PBEsol on r2SCAN geometries run on hexagonal Ru in #194, slip by 1/3[-12-10] on the (10-11) plane (remark: not checked against measurements) finished: unstable stacking fault energy (also relaxed sideways) = 1631 mJ/m²
ωB97M-V//ωB97X-D3(BJ) run on gas-phase dissociation PH(OMe)⁺ → P(OMe) + H⁺ (remark: not checked against measurements) finished: dissociation energy at 0 K = 8.84 eV
HSE06 run on yttrium aluminum garnet (Y3Al5O12), Mg_{i} (remark: a lower state may be missing; a further charge may be stable; this method missed its lab check) finished: highest stable charge = 2 e, lowest stable charge = 0.00 e
r²SCAN run on cubic Ir in #225, free-standing (111) slab, 1.78 nm thick,, 8-atomic-layer slab, ordered O adsorption on the top side at a coverage of 7.8 × 10¹⁴ atoms/cm² (remark: this method missed its lab check on elements' work functions) finished: work function (mean of the top and bottom faces) = 5.83 eV
HSE06 run on monoclinic InGaZnO4 in #10, Hf_{In}-V_{Ga} associate, Ga and Zn ordered in rows, charge -1, spin 1/2, on the In site with 6 O at a mean 2.19 Å, about C1 symmetry, nucleus: In with 6 O at 2.13 to 2.22 Å, 4.87 Å from the atom with the most spin (remark: the isotropic part lacks core polarization) finished: principal ¹¹⁵In hyperfine value (smallest in size) = -3.71 MHz, principal ¹¹⁵In hyperfine value (middle in size) = -4.49 MHz, principal ¹¹⁵In hyperfine value (largest in size) = -4.54 MHz
rev-vdW-DF2 run on cyclo[CH2CHCHCHCHCH]* → C6H6* + H* on Mo(111) (remark: not checked against measurements) finished: reaction energy (each species adsorbed separately) = -0.60 eV
rev-vdW-DF2//r2SCAN+rVV10 run on clean Si(001)-(2×1) surface with rebonded SB step edges, reaction SiH3Cl(g) → SiH2Cl* + H* (dissociative adsorption) at two neighbouring rebonded atoms at a step's foot (bare Si and bare Si), 4.73 nm² supercell (remark: not checked against measurements; a structure isn't fully relaxed; its electronic state is in doubt; the steps were kept buckled, though a level form with spins is lower in some methods) finished: reaction energy (from the separated reactants to the product) = -2.20 eV
HSE06-D3(BJ)//r2SCAN+rVV10 with a ωB97M-V cluster correction run on amorphous SiO2 surface with a coverage of 4.1 OH/nm², etch step (*O)SiF3 + PF5(g) → *OPF4 + SiF4(g) (PF5 breaking the last Si-O back bond; once the site has reacted with 2 HF), initial d(Si-F) = 1.56, 1.57, 1.57 Å and d(Si-O) = 1.60 Å at the reacting Si, 1.60 Å bond broken, cell area 1.45 nm² (remark: not checked against measurements; a better way to the gas may need less; one patch of a glass that a learned potential made; one site of one small amorphous model; the surface is metastable, as it has a lower form) finished: desorption energy of the gaseous product = 0.24 eV
r²SCAN run on cubic Rh in #225, free-standing (100) slab, 0.76 nm thick,, thickness: 4 atomic layers, top-side adsorbate: ordered Cl at 6.9 atoms/nm², temperature: 300 K, transport direction: [001] (remark: not checked against measurements) finished: ballistic conductance per width (Fermi level shifted by -0.2 eV) = 17.0 G₀/nm, ballistic conductance per width (Fermi level shifted by -0.1 eV) = 16.0 G₀/nm, ballistic conductance per width (Fermi level shifted by +0.1 eV) = 13.6 G₀/nm, ballistic conductance per width (Fermi level shifted by +0.2 eV) = 13.2 G₀/nm
CCSD(T)//PBE0-D3(BJ) run on gas-phase reaction CdH2 → Cd + H2 (remark: not checked against measurements) finished: reaction enthalpy at 298 K = -64.8 kJ/mol
r2SCAN-D4//ωB97X-D3(BJ) run on loss of H⁻ from SiHFClI on gas-phase electron attachment to leave neutral SiFClI (remark: not checked against measurements) finished: thermochemical threshold energy at 0 K = 2.97 eV
optB88-vdW//rev-vdW-DF2 run on the reaction MoOCl2* → MoCl2* + O* on Mo/N-terminated β-Mo2N(001) (remark: the same calculation in rev-vdW-DF2 missed its lab check) finished: activation barrier from the adsorbed reactant = 0.98 eV
LDA + Kubo-Greenwood on PBEsol geometries run on amorphous-phase Rh65N35, quenched from the melt, no thermal motion (remark: the same calculation in r2SCAN missed its lab check on glasses; some light atoms bonded to each other; partly a metal with trapped N2 molecules; not fully relaxed; a learned potential made the glass) finished: residual resistivity = 155 μΩ cm
r2SCAN-D4//ωB97X-D3(BJ) run on the gas-phase dissociative electron attachment e⁻ + IrH(PF3) → IrH⁻ + PF3 (remark: not checked against measurements; includes a large, rough spin-orbit shift) finished: thermochemical threshold energy at 0 K = 1.21 eV
r²SCAN run on InP in F-43m, in compression along [110], other stresses relaxed (remark: past the first instability in r2SCAN) finished: transverse strain (along [001], at 14% compressive strain) = 6.6 %, transverse strain (along [001], at 16% compressive strain) = 7.3 %, transverse strain (along [001], at 18% compressive strain) = 8.3 %, transverse strain (along [001], at 19% compressive strain) = 8.2 %, transverse strain (along [001], at 20% compressive strain) = 8.1 %, transverse strain (along [001], at 20.5% compressive strain) = 7.8 %
PBE0-D3(BJ) run on the gas-phase reaction Sc(guan)3 → Sc(guan)2 + guan, guan: N,N'-diisopropyl-2-dimethylamidoguanidinato (remark: not checked against measurements; the functionals disagree widely) finished: bond dissociation enthalpy at 298 K = 454.9 kJ/mol, reaction entropy at 298 K and 1 bar = 278 J/(mol K)